Calculated properties

Crystal & Space group & Theory & Remark & Bulk over shear modulus & Longitudinal sound speed [km/s] & Transverse sound speed [km/s] & Mean sound speed [km/s] & Debye temperature [K] & Minimum lattice thermal conductivity [W/(m K)] \\
\hline
Na4(SeO4)2·3H2O & Fdd2 & r²SCAN & - & 1.82 & 4.58 & 2.58 & 2.87 & 383 & 1.1 \\
Sc5Ni2Si & I4/mcm & r²SCAN & metallic, and in good metals electrons carry most of the heat & 3.00 & 5.55 & 2.67 & 3.00 & 337 & 0.86 \\